Computed values

beta-gallium oxide, Re replacing Ga (ReGa), charge +1, spin 3/2, on the Ga site with 6 O at a mean 2.00 Å, about Cs symmetry, nucleus: Ga with 4 O at 1.82 to 1.89 Å, 3.37 Å from the atom with the most spin
functional: DFT-HSE06
⁶⁹Ga nuclear quadrupole coupling eQV_zz/h: 20.1 MHz
quadrupole asymmetry parameter: 0.06
N↑ − N↓ in the atom's Voronoi cell: 0.005 electrons
site-projected net spin of s character (PAW sphere): 0.003 electrons
p-orbital spin population in the atom's PAW sphere: 0.003 electrons
d-orbital spin population in the atom's PAW sphere: 0.001 electrons

wurtzite GaN in P63mc, Mn on Ga's site next to interstitial F, charge +2, spin 1/2, about Cs symmetry, nucleus: Ga with 4 N at 1.93 to 2.00 Å, 3.21 Å from the atom with the most spin, mean of 2 alike
functional: PBEsol on HSE06 geometries
remark: may be spin-contaminated
⁶⁹Ga nuclear quadrupole coupling eQV_zz/h: 19.2 MHz
N↑ − N↓ in the atom's Voronoi cell: 0.003 electrons